crystal; case; functional; remark; result
a shorted capacitor of polar (Pca21) Hf0.5Zr0.5O2 (001) between Ta-ended TaN(111) electrodes; 8 cation planes thick, ordered alloy, rock-salt TaN strained to fit the film, abrupt single-domain model, polarization counted from cubic fluorite, with 1/2 O removed and 1/2 F added for each outermost cation at its top interface, polarized away from the top interface; PBEsol on r²SCAN+rVV10 geometries; the same calculation in HSE06 missed its lab check; "electron barrier height for polarization directed away from the interface 0.99 eV; EC − EF at the interface that the polarisation points towards 1.50 eV; hole barrier Φh at the interface with negative bound polarization charge 3.07 eV; EF − EV at the interface that the polarisation points towards 2.56 eV"
a shorted capacitor of tetragonal (P42/nmc) ZrO2 (100) between Ir(110) electrodes; 8 cation planes thick, clamped to the polar phase's lattice, pseudocubic indices, fourfold axis in the plane along the polar phase's long axis, fcc Ir strained to fit the film, abrupt single-domain model; HSE06 band edges on the r²SCAN+rVV10 line-up; this method missed its lab check; "mean of the top- and bottom-electrode barrier heights for electrons 2.31 eV; valence band offset to the electrode Fermi level, averaged over both interfaces 3.44 eV"
a shorted capacitor of polar (Pca21) Hf0.5Zr0.5O2 (001) between Ti-ended TiN(111) electrodes; 8 cation planes thick, ordered alloy, rock-salt TiN strained to fit the film, abrupt single-domain model, polarization counted from cubic fluorite, with Nb in place of all the outermost cations and 1/2 O added for each outermost cation at its top interface, polarized toward the top interface; HSE06 band edges on the r²SCAN+rVV10 line-up; this method missed its lab check; "electron barrier height for polarization directed away from the interface 1.40 eV; EC − EF at the interface that the polarisation points towards 1.75 eV; hole barrier Φh at the interface with negative bound polarization charge 4.37 eV; EF − EV at the interface that the polarisation points towards 4.02 eV"
Ru/o-Hf0.5Zr0.5O2/Ru stack in short circuit ((111)-oriented Pca2_1 film, (0001)-oriented metal); 6 cation planes thick, ordered alloy, hcp Ru strained to fit the film, abrupt single-domain model, polarization counted from cubic fluorite, with Mg in place of all the outermost cations and 1 O removed for each outermost cation at its top interface, polarized toward the top interface; PBEsol on r²SCAN+rVV10 geometries; the same calculation in HSE06 missed its lab check; "electron barrier height for polarization directed away from the interface 1.46 eV; EC − EF at the interface that the polarisation points towards 1.99 eV; hole barrier Φh at the interface with negative bound polarization charge 2.48 eV; EF − EV at the interface that the polarisation points towards 1.94 eV"